Calculated properties

trigonal Ga₂Mg₂S₅ (P-3m1), (0001) in-plane biaxial strain of +2% / r2SCAN+D3(BJ) / strain energy 7.316 meV/atom / direction-averaged in-plane stress σip (positive for tension) 2.943 GPa
cubic GaNi₂Mg (Pm-3m) / r2SCAN+rVV10 / enthalpy of formation -0.29 eV per atom